Computed values

With DFT-HSE06, we obtain for tetragonal In₃AuCa in No. 107 a formation energy of -0.45 eV atom⁻¹. Calculations on C8H7BrO2Ru in P-1 (at 4 GPa) with HSE06+D3(BJ) yield a calculated smallest valence-to-conduction band gap at the same k-point of 3.803 eV. Calculations on triclinic NbMn₂CaO₆ in No. 1 with CHGNet 0.3.0 (machine-learned potential) yield a B0 of 99 GPa. Calculations on trigonal In₄Cu₄AgPd₃ in No. 156 with DFT-PBEsol yield a V/N of 15.7 Å³/atom. Calculations on orthorhombic SnSi₅ in No. 21 with GLLB-SC yield a directionally averaged hole effective mass (harmonic mean) of 0.206 mₑ. With DFT-HSE06, we obtain for tetragonal RhK₂CsO₂ in No. 139 ((001) plane strained biaxially by +3%, remaining dimensions unchanged) an average nearest-neighbor distance ⟨dNN⟩ of 2.402 Å, a minimum first-shell distance around Cs of 3.094 Å and a longest Cs bond length in the first coordination shell of 3.094 Å. With DFT-HSE06, we obtain for TaWMo4CoIr in Pmm2 a V/N of 15.2 Å³/atom. With HISS, we obtain for Na2IrF6 in P-31m (at 5 GPa) a magnetization M of 0.11 μ_B/atom. With DFT-r2SCAN, we obtain for TiBi in P213 a Poisson's ratio (Voigt–Reuss–Hill average) of 0.315, a speed of sound (longitudinal, polycrystalline) of 3.867 km/s, a polycrystalline shear wave velocity of 2.010 km/s and a Debye temperature from elastic wave velocities of 240.6 K. Calculations on tetragonal In₈Cu₂AuPd in No. 139 with optB86b-vdW yield a near-Fermi-level density of states (DOS, window half-width ≈ 0.4 eV) of 0.366 states/eV per atom. With DFT-PBEsol, we obtain for Co2Ag3Al2 in C2/m (-2.4% biaxial strain in the (001) plane, other dimensions held) a near-Fermi-level density of states (DOS, window half-width ≈ 0.2 eV) of 0.607 states/eV per atom, a total energy per atom referenced to zero strain of 17.46 meV/atom and a direction-averaged in-plane stress σip (positive for tension) of -8.841 GPa. With r2SCAN-L, we obtain for tetragonal Pt₉RuW₂ in No. 123 a near-Fermi-level density of states (DOS, window half-width ≈ 0.4 eV) of 1.212 states/eV per atom.